DFT results

- rhombohedral O3 Ru1 V1 (R3c): PBE+rVV10L (remark: not the ground state) density of states within about 0.2 eV of the Fermi level 0.737 states/eV per atom, largest spin moment on one atom 0.933 μB
- TaMoSe4 (P-6m2), +3% uniaxial strain along [11-20]: rev-vdW-DF2 density of states within about 0.2 eV of the Fermi level 0.440 states/eV per atom
- tetragonal Cl1 Cu1 I1 Na1 (P4/mmm): DFT (PBE) density of states within about 0.2 eV of the Fermi level 0.131 states/eV per atom
- hexagonal La1 Pb2 (P6/mmm): PW91 density of states within about 0.2 eV of the Fermi level 0.728 states/eV per atom
- trigonal C1 N2 Nb2 Ti1 (P3m1), -2.4% strain applied along the [11-20] axis: DFT (r2SCAN) density of states within about 0.2 eV of the Fermi level 0.416 states/eV per atom, energy relative to the unstrained cell 6.527 meV/atom, uniaxial stress, positive in tension -8.895 GPa
- rhombohedral nickel subselenide, -1% isotropic strain within the (0001) plane: DFT (PBEsol) density of states within about 0.2 eV of the Fermi level 0.398 states/eV per atom, energy relative to the unstrained cell 2.719 meV/atom, mean in-plane stress, positive in tension -2.894 GPa
- Fe1 Se4 Ta1, sheet, uniaxial strain of +3.6% parallel to the shortest primitive vector, no Poisson relaxation: DFT (r2SCAN) density of states within about 0.2 eV of the Fermi level 0.254 states/eV per atom, energy relative to the unstrained cell 12.59 meV/atom, uniaxial stress, positive in tension 3.346 N/m
- MoVN2 (P4/mmm), on the lattice of NbVN2: WC density of states within about 0.2 eV of the Fermi level 0.822 states/eV per atom, mean Fermi velocity 3.812 10⁵ m/s, spin polarisation near the Fermi level 17.20 %, largest spin moment on one atom 0.605 μB
- monoclinic Cl8 Nb1 Sb1 (C2/m), at 1 GPa: PBE+D3(BJ) density of states within about 0.2 eV of the Fermi level 0.299 states/eV per atom
- orthorhombic N2 Ta1 V1 (Amm2), -0.8% isotropic strain within the (001) plane: SCAN density of states within about 0.2 eV of the Fermi level 0.082 states/eV per atom
- rock-salt YP (Fm-3m): DFT-LDA density of states within about 0.2 eV of the Fermi level 0.118 states/eV per atom
- monoclinic Ni3 Sn4 (C2/m): DFT (PBE) density of states within about 0.2 eV of the Fermi level 0.396 states/eV per atom